formula & space group & case & theory & shortest carbon-copper distance [angstrom] \\
\hline
Cu & #225 & pair of substitutional silver (replacing copper) and interstitial carbon atoms, cell with 108 lattice sites, defect–defect distance 4.04 Å, 1 bridging host atom, C 6-fold coordinated to Cu & r²SCAN & 1.90 \\